RPBE gives a neutral C vacancy (site 2 of 2) in graphite (C) [P63/mmc] (36-atom cell, from the pure elements) (remark: doubtful: it includes the strain energy of another functional's geometry) an E_form of 7.65 eV. r2SCAN+D3(BJ) predicts that a neutral Cd vacancy (site 5 of 6) in Cd6SSe5 [Cm] (24-atom cell, from the pure elements) (remark: doubtful: it includes the strain energy of another functional's geometry) has an E_form of 4.14 eV.